Q: What does GGA-PBE give for TaNb2N3 in Cm (+1.5% uniaxial strain along [010], other dimensions held)?
A: The DOS within ~0.2 eV of E_F is 0.084 states/eV per atom.